Calculations on orthorhombic MoPt (Pmma) (-0.5% uniaxial strain along [100]) with MS0 yield a density of states within about 0.2 eV of the Fermi level of 0.600 states/eV per atom, a mean Fermi velocity of 4.190 10⁵ m/s, an energy relative to the unstrained cell of 0.655 meV/atom and a uniaxial stress, positive in tension of -2.796 GPa.
With r2SCAN, we obtain for orthorhombic AgCa<sub>8</sub>CuPd<sub>6</sub> (Fmm2) (-1.5% biaxial strain in the (100) plane) a volume of 23.5 Å³ per atom.